DFT results

Task: estimate the HSE06@PBE result for ZnWO₄ (P2/c, #13).
Answer: calculated energy band gap 4.70 eV

Task: estimate the PW91 result for the (11-20) surface of CdHgTe₂ (P3m1, #156) (11.7 Å thick layer) (remark: doubtful: it includes the strain energy of another functional's geometry).
Answer: surface energy σ 0.13 J/m^2

Q: What does revPBE give for phosphorus incorporated on the oxygen sublattice (P_O) in Cu₂O (P4₂/nnm, #134) (1-in-8 doping, with +0.8% equibiaxial strain parallel to (001)) (remark: doubtful: it includes the strain energy of another functional's geometry)?
A: The substitution energy E_sub is 1.69 eV.

Task: estimate the PBEsol+D3 result for Cd4SeSTe2 (Pm) (remark: doubtful: the gap is so narrow that the bands may be crossed or inverted).
Answer: calculated energy band gap 0.04 eV